When Ru(dmbd)(CO)2 adsorbed on Ru(10-11) (dmbd: 2,3-dimethylbutadiene) is calculated with RPBE//rev-vdW-DF2 (remark: the same calculation in rev-vdW-DF2 missed its lab check), the formation energy (against Ru(s), CH4(g), H2O(g) and H2(g)) is 8.76 eV. We ran HSE06 on r2SCAN geometries on an H atom (neighbours In at 2.02 Å (which has 4 O), In at 2.13 Å (5 O), In at 2.21 Å (5 O); nearest O at 2.83 and 2.85 Å) at an O vacancy holding one H (charge +1; as H on metal; the missing O was bonded to 3 In; nearest metals In at 2.1 Å, In at 2.1 Å, In at 2.2 Å, Zn at 2.9 Å and Ga at 3.4 Å) in a-InGaZnO$_{4}$ obtained at a quenching rate of 3 K ps⁻¹ (remark: such values missed their lab check, which had only other elements; a learned potential made the glass) and found that its quadrupole coupling C_Q of ²H is -0.029 MHz and its field-gradient asymmetry η is 0.48. When an In atom (neighbours O at 2.11, 2.13, 2.16, 2.23 and 2.26 Å; nearest metal In at 3.24 Å; 2.22 Å from the defect) with the most spin in its sphere at an O vacancy (charge +1; the missing O was bonded to 4 In; nearest metals In at 2.2 Å, In at 2.3 Å, In at 2.3 Å, In at 2.4 Å and In at 3.6 Å) in amorphous oxide of In and Ga in the atomic ratio 3:1 is calculated with HSE06 on r2SCAN geometries (remark: not checked against measurements; a learned potential made the glass; it may ionize in a larger cell; this method's Ga and In couplings were 30 to 70% too small in two measured radicals; the isotropic part lacks core polarization; this form is never the stable one in HSE06), the isotropic ¹¹⁵In hyperfine coupling is 1012 MHz, the principal ¹¹⁵In hyperfine value (smallest in size) is 982 MHz, the principal ¹¹⁵In hyperfine value (middle in size) is 983 MHz and the principal ¹¹⁵In hyperfine value (largest in size) is 1073 MHz. When a cluster of 6 Zn atoms on the bare (0001) surface of α-Al$_{2}$O$_{3}$ (unreacted with the surface) is calculated with PBEsol (remark: the same calculation in r2SCAN+rVV10 missed its lab check; the flat form isn't level), the energy of the heaped or upright form less the flat-lying form is 0.77 eV. When thermal ALD, film: RhAl, starting surface: RhAl(110), mixed Al/Rh termination, pulse sequence: RhCl3, Al(C2H5)3 (doses: 10 Pa for 2 s then 100 Pa for 10 s, with 5 s purges) is calculated with a mean-field microkinetic model on RPBE//rev-vdW-DF2 (worse than guessing on published processes) (remark: this model missed its lab check; growth from the precursor alone may be false; saturation is unsure, as dense layers rebuild the surface; unlimited, CVD-like growth from an endless supply of gas, off the film's composition, with solid C favoured), the net Al growth per cycle (200 °C) is 0.00 atoms/nm², the net Rh growth per cycle (200 °C) is 29 atoms/nm², the net Al growth per cycle (300 °C) is 0.00 atoms/nm², the net Rh growth per cycle (300 °C) is 940 atoms/nm², the net Al growth per cycle (400 °C) is 0.00 atoms/nm² and the net Rh growth per cycle (400 °C) is 10000 atoms/nm². When a loss peak (mostly the Ge-H stretch of GeH bonded to three Ge) in the infrared difference spectrum (after less before, reacting groups only, field normal to the surface, 20 cm-1 line width) of the step AsH3(g) + H* → AsH2* + H2(g) (at a surface Ge atom) on H/Ge(111) (1.2 nm² surface cell) is calculated with r2SCAN+rVV10 (remark: the product may have lower forms), the harmonic wavenumber is 2044 cm-1. We ran PBE0-D3(BJ) on r2SCAN+rVV10 geometries on one triplet O2 molecule in OSG (SiCOH) with a Si-CH$_{2}$-Si to Si-O-Si ratio of 1:3 (Si$_{32}$C$_{16}$O$_{48}$H$_{32}$ cell) (one cell, at the bottleneck, ring composition Si7O7, d(center–nearest atom, pristine glass) = 2.43 Å, contact d$_{min}$(O···O) = 2.67 Å) (remark: not checked against measurements; the glass is a bond-switching model; the search can miss sites where the gas takes an electron or reacts) and found that its barrier to permeation (highest point of the easiest path through the glass, relative to the free gas) is 0.36 eV and its barrier to diffusion (highest point of the easiest path through the glass, relative to the lowest site) is 0.51 eV. We ran r²SCAN on an indium vacancy in indium(III) phosphide (InP) (net magnetization 1 μB (q = 0), 2 μB (q = -1), metastable geometry for q = 0) (remark: the same atoms are lower as another defect; may be a broken-symmetry spin state; the spin is unsure; from an extrapolated curve; such barriers missed their lab check, and real ones can be far lower) and found that its Marcus capture barrier (electron capture at charge 0) is 0.99 eV, its classical capture barrier from the configuration-coordinate curves (hole capture at charge -1) is 0.00 eV and its Marcus capture barrier (hole capture at charge -1) is 0.00 eV. When the uncharged aqueous species [TiO(NO$_{3}$)(OH)(H$_{2}$O)$_{3}$] (octahedral, singlet, ligand bound by 1 O; ligand, in any protonation state: nitrate) is calculated with ωB97M-V/SMD//B3LYP-D4 with 12 explicit outer waters, the total intrinsic atomic orbital charge on the outer waters is 0.19 e. When an O atom (bonded to 1 In and 2 Ga; 2.93 Å from the defect) at an O vacancy (charge +2; the missing O was bonded to 2 In and 2 Zn; nearest metals Zn at 2.2 Å, Zn at 2.4 Å, In at 2.5 Å, In at 2.7 Å and Ga at 2.9 Å) in amorphous In-Ga-Zn-O (In:Ga:Zn = 2:1:1) is calculated with r²SCAN (remark: such values missed their lab check; a learned potential made the glass; includes a lasting rearrangement of the glass; the sign means little, as η is near 1), the quadrupole coupling C_Q of ¹⁷O is 4.73 MHz and the field-gradient asymmetry η is 0.93. When CaNi$_{2}$Si$_{2}$ (space group I4/mmm, tetragonal) is calculated with r²SCAN (remark: not checked against measurements), the share of the projected density of states at the Fermi level (Ca s orbitals) is 1 %, the share of the projected density of states at the Fermi level (Ca p orbitals) is 1 %, the share of the projected density of states at the Fermi level (Ca d orbitals) is 6 %, the share of the projected density of states at the Fermi level (Ni s orbitals) is 3 %, the share of the projected density of states at the Fermi level (Ni p orbitals) is 3 % and the share of the projected density of states at the Fermi level (Ni d orbitals) is 47 %. When the reaction OctSH → C8H17S* + H* (by S-H scission; OctSH = 1-octanethiol) on W(110) (clean surface) (surface cell area 1.48 nm²) is calculated with r2SCAN+rVV10 (remark: this method missed its lab check on barriers; crowded by its periodic images), the activation barrier (from the adsorbed state) is 0.26 eV and the transition-state energy (relative to the separated reactants) is -2.35 eV.